r2SCAN gives AlTeI (space group Pnma) an energy of formation of -0.68 eV/atom.

r2SCAN gives K2Pd3Se4 (space group Fmmm) an energy of formation of -0.81 eV/atom.

r2SCAN gives LiBaAs (space group P-6m2) an energy of formation of -1.14 eV/atom.

r2SCAN gives Mg3BN3 (space group P63/mmc) an energy of formation of -1.05 eV/atom.